According to dielectric-dependent range-separated hybrid r2SCAN, Se-substitutional B in freestanding ML 1T-PtSe2 has a maximum stable charge state of 1 e and a minimum stable charge state of -1 e.
At the r2SCAN with HSE06 band edges level, B on In's site in bixbyite In2O3 in Ia-3 (on the 24d site with 6 O neighbours at a mean 2.19 Å) (remark: a charge may not be stable; the carriers may be the host's own) shows a most positive stable charge state of 4 e.
According to r2SCAN+rVV10 with HSE06 band edges, a C-on-Sb substitution in orthorhombic diantimony triselenide in Pnma (substitutional on Wyckoff letter c (multiplicity 4), selenium coordination number 5, mean neighbour distance 2.84 Å) (remark: this method missed its lab check) has a most positive stable charge state of 1 e and a lowest thermodynamically stable charge state of -1 e.
At the HSE06 level, a C-on-Al substitution in wurtzite aluminium nitride (remark: this method missed its lab check) shows a most positive stable charge state of 1 e and a lowest thermodynamically stable charge state of -1 e.
According to HSE06, CO on P's site in free-standing monolayer phosphorene has a maximum stable charge state of 0.00 e and a minimum stable charge state of -1 e.
At the HSE06 level, a C-on-As substitution in monoclinic diarsenic tritelluride (Wyckoff position 4i, 3-fold coordinated by Te, average bond length 2.67 Å) (remark: a lower state may be missing; this method missed its lab check) shows a most positive stable charge state of 1 e and a lowest thermodynamically stable charge state of 0.00 e.
At the DD-RSH-CAM level, an interstitial Cu atom in rhombohedral yttrium oxide fluoride in R-3m (remark: a lower state may be missing; the carriers may be the host's own; a charge may not be stable; a further charge may be stable; this method missed its lab check) shows a most positive stable charge state of 3 e.
According to DD-RSH-CAM, a Pb-on-Al substitution in CuAu-ordered AlGaAs2 (alloy with ordered site occupancies) (remark: this method missed its lab check) has a most positive stable charge state of 1 e and a lowest thermodynamically stable charge state of -1 e.